DFT results

TaW5 in Cmmm (-1.2% uniaxial strain along [001]) was studied in DFT-r2SCAN, where its longest Ta–neighbour distance in the first coordination sphere equals 2.782 Å and its average lateral strain equals 0.379 %.